Calculated properties

## monoclinic LiNb<sub>13</sub>O<sub>33</sub> (C2/m, monoclinic), applied [100]–[010] shear of +1.5%
GGA-PBEsol results
stress in shear: 0.213 GPa

## cubic Ru<sub>7</sub>Al (Fm-3m, cubic), applied [110]–[001] shear of +6.75%
N12 results
stress in shear: 12.01 GPa

## magnetite (Fe<sub>3</sub>O<sub>4</sub>) (Fd-3m, cubic), applied [110]–[001] shear of +4.5%
r²SCAN results
remark: doubtful: the cells may differ in a second way, such as a distortion that only some of them made, so their differences needn't come from the stated change
stress in shear: 2.098 GPa